DFT results

Calculations on the (100) surface of CoNiCu (P4/nmm) (3.7 Å film) with r²SCAN+SOC (remark: doubtful: it includes the strain energy of another functional's geometry) yield a surface energy of 2.27 J/m2. With LDA, we obtain for a (001) thin film of La3Ag2Al4 (ca. 8 Å thick, in the ordered crystal's own setting, outermost Al sites occupied by Mg) a theoretical band gap of 0.00 eV. Calculations on orthorhombic TaNb12Sb3 (Pmmm, no. 47) with HSE06 yield an energy of formation of -0.35 eV/atom. Calculations on neutral platinum on the sulfur site in orthorhombic Cs2Pt3S4 (Fmmm, no. 69) (36-atom supercell, referenced to the pure elements) with HSE06 yield a defect formation energy of 2.98 eV. Calculations on Ni substituting for Ag in stannite Ag2CdGeSe4 (I-42m) (1 in 10) with r²SCAN yield a lattice constant a of 5.884 Å, a lattice constant c of 12.03 Å, a mean distance from the doped site to its 4 nearest neighbours of 2.376 Å and a change in volume per atom of -1.562 %. With r²SCAN, we obtain for a (10-10) slab of trigonal CdGa2HfO6 (P-3m1, no. 164) (8.9 Å thick layer) an ionization energy of 5.90 eV. With HSE06, we obtain for a (100) slab of monoclinic PdAgO2 (C2/m, no. 12) (5.7 Å thick layer) a surface energy of 0.96 J/m2. With MS2, we obtain for a (100) slab of rutile-type CrO2 (11.0 Å thick layer) a net moment of 0.67 μB/atom. Calculations on the (100) surface of SrSeO3 (P21/m) (16.9 Å film) with r²SCAN yield an ionization energy of 5.32 eV. With PET-OMat-S (machine-learned potential), we obtain for a (010) slab of orthorhombic TaCo (Cmcm, no. 63) (8.3 Å thick layer) a surface energy of 2.38 J/m2. Calculations on a copper dopant on a silicon site in orthorhombic Al2SiO5 (Pnnm, no. 58) (1 of 4 replaced) with PBEsol yield a net spin moment of the cell of 3 μB and a largest spin moment on one atom of 1.032 μB. Calculations on a neutral carbon interstitial in monoclinic MoNiB2 (P2_1/m, no. 11) (supercell of 32 atoms) with r²SCAN yield a largest shift of a host atom of 0.235 Å. Calculations on D022 NbAl3 (I4/mmm, no. 139) with PBEsol yield a volume of 15.7 Å³/atom. With HSE06, we obtain for orthorhombic Ba3Ti2PbO9 (Amm2, no. 38) a theoretical widest gap near the Fermi level of 1.709 eV and a theoretical gap between filled and empty levels of 1.709 eV. Calculations on In substituting for Pd in Y3Pd2Al7 (R-3m) (1 in 8) with r²SCAN+SOC yield a density of states within about 0.4 eV of the Fermi level of 0.423 states/eV per atom. Calculations on the (001) surface of LiVSi2O6 (C2/c) (9.9 Å film) with HISS yield a largest spin moment on one atom of 1.618 μB. Calculations on a neutral N interstitial in Ga2Al4N5P (P3m1) (36-atom cell) with HSE06 yield a density of states within about 0.4 eV of the Fermi level of 0.054 states/eV per atom. With PBEsol, we obtain for Sr2AgB2S6 (C2/m) a density of states within about 0.4 eV of the Fermi level of 0.135 states/eV per atom. Calculations on a (11-20) slab of rhombohedral Co2Ag2Cu (R3m, no. 160) (4.0 Å thick layer) with r²SCAN yield a net moment of 0.78 μB/atom. Calculations on neutral silicon on the molybdenum site in tetragonal MoNi2Si2 (P4/mbm, no. 127) (supercell of 30 atoms) with r²SCAN yield a density of states within about 0.4 eV of the Fermi level of 0.273 states/eV per atom. With r²SCAN, we obtain for rhombohedral Zr2WMo3 (R-3m, no. 166) a lattice constant a of 5.363 Å and a lattice constant c of 13.22 Å. With HSE12s, we obtain for a (001) slab of monoclinic Sr3Au4Cu2 (C2/m, no. 12) (8.4 Å thick layer) (remark: doubtful: it includes the strain energy of another functional's geometry) a surface energy of 0.55 J/m2. With PBEsol+D3, we obtain for a two-dimensional structure of CdCl2-type CdBr2 (R-3m, no. 166) (5 layers thick) a theoretical band gap of 2.78 eV. Measurements on bulk CdBr2 (R-3m) find a band gap of 4.5 eV. With PBEsol, we obtain for a gallium dopant on a silicon site (site 3 of 3) in orthorhombic Sr2Pd3ZnSi4 (C222, no. 21) (1 of 12 replaced) a substitution energy of 0.13 eV.